TlBiS2 (space group C2/m), (100) surface | DFT-r2SCAN | ionization energy 4.81 eV
Zr2VSi2 (space group P4/mbm), (100) surface | DFT-r2SCAN | surface energy 2.13 J/m2
Sn3Y5Zn (space group P63/mcm) | DFT-r2SCAN | bulk modulus 67 GPa
LiV3O4 (space group Cmmm), (201) surface, slab: large | DFT-r2SCAN | adsorption energy of H by r2SCAN -0.18 eV
O48Pb15PoZr16 (space group P1) | DFT-r2SCAN | density 7.90 g/cm³ | energy above competing phases 61 meV/atom | cohesive energy 6.07 eV/atom
GdNbO6Ti (space group P21/c) | DFT-r2SCAN | net moment 0.00 μB/atom
RhCuGa2 (space group P21) | r2SCAN+rVV10 | volume 13.6 Å³/atom
CaNi4Sr2(0001) surface (space group R-3m), slab: large | RPBE | adsorption energy of H by RPBE -0.50 eV | adsorption energy of CO by RPBE -0.41 eV | adsorption energy of H less that of CO by RPBE -0.09 eV
Ca23O32TaTlZr3 (space group Fmm2) | r2SCAN0 | density 3.99 g/cm³ | energy above competing phases 36 meV/atom
BaPbTi2O6 (space group I4mm) | HSEsol | computed band gap 3.13 eV
Ac3FN4Si (space group I4/mcm) | DD-r2SCANH with spin-orbit coupling | computed band gap 2.94 eV
Bi11InPd6 (space group Cm) | DFT-r2SCAN | shear modulus 18 GPa | Young's modulus 48 GPa
HfScSe4Tl (space group Pnma) | DFT-r2SCAN | net moment 0.00 μB/atom
OZn (space group Immm) | DFT-r2SCAN | net moment 0.00 μB/atom; vs experiment: OZn (P63mc): saturation moment per atom 0.0045 μB (298 K, defect-induced magnetism, 480 nm thick film, maximum versus thickness; bulk is diamagnetic, SQUID magnetometry)
B4Co2V3 (space group Immm) | DFT-r2SCAN | shear modulus 207 GPa | Young's modulus 493 GPa
Ca6O26P6Sr4 (space group P-3) | DFT-r2SCAN | bulk modulus 88 GPa
AlPaBr8 (space group P1) | DFT-r2SCAN | density 4.10 g/cm³ | cohesive energy 3.53 eV/atom
BiCdO2Br (space group Amm2), (100) surface | r2SCAN+D4 | surface energy 0.64 J/m2
Bi2Cu4Ni12PbZn6 (space group P4/mmm) | DFT-r2SCAN | density 9.57 g/cm³ | energy above competing phases 46 meV/atom | cohesive energy 3.58 eV/atom | states at Fermi level 0.54 per eV per atom
AlFe4SbTi2(001) surface (space group P4/mmm), spin polarisation off | DFT-r2SCAN (remark: may be polar) | surface energy 2.88 J/m2
CsGe2La5Te4 (space group P-3m1) | DFT-r2SCAN | net moment 0.00 μB/atom
Ag4AuGa3(SO4)8 (space group P-1) | DFT-r2SCAN | net moment 0.00 μB/atom
CaGe3La (space group Cmcm) | DFT-PBEsol | energy of formation -0.70 eV/atom
B4Ir4Lu(100) surface (space group P42/n) | DFT-r2SCAN (remark: on (100), nearest to Ir and Lu) | energy of CH4's fragments side by side in r2SCAN 0.15 eV
Os5ZnAl7 (space group I4mm) | DFT-r2SCAN | density 11.22 g/cm³ | energy above competing phases 71 meV/atom | cohesive energy 5.62 eV/atom | states at Fermi level 0.30 per eV per atom
Ir14Mo10Ru15Zn21 (space group C2/m) | DFT-r2SCAN | energy of formation -0.18 eV/atom
Ag3Se4V (space group P-43m), neutral Ag monovacancy (v_{Ag}), Ag-rich growth conditions | r2SCAN+rVV10 | defect formation energy 0.42 eV
F4S3Zn5 (space group C2221) | r2SCAN+rVV10 | shear modulus 30 GPa | Young's modulus 80 GPa
L21 GeMnPd2 | DFT-r2SCAN | net moment 1.08 μB/atom; vs experiment: saturation moment per atom 0.8 μB (L2_1, additional phase present)
CuPSe2 (space group C2/c) | DFT-HSE06 | computed least direct gap 1.73 eV | computed band gap with spin-orbit coupling 1.25 eV
CaHNaO (space group Cm) | r2SCAN+rVV10 | volume 13.6 Å³/atom
Ba3BrCa4ClH12 (space group P-6) | DFT-r2SCAN | volume 16.2 Å³/atom